Calculated properties

Ga1 N1, Pd incorporated on the Ga sublattice, charge -1, spin 1, about Cs symmetry, nucleus: N with 3 Ga at 1.90 to 1.91 Å and 1 Pd at 2.14 Å, 2.14 Å from the atom with the most spin by HSE => principal component of A(¹⁴N) with the smallest absolute value 11.2 MHz, ¹⁴N principal hyperfine coupling constant (middle by magnitude) 12.2 MHz, A(¹⁴N) principal value (largest in magnitude) 27.2 MHz, core-polarization contribution to the ¹⁴N isotropic hyperfine coupling constant -5.37 MHz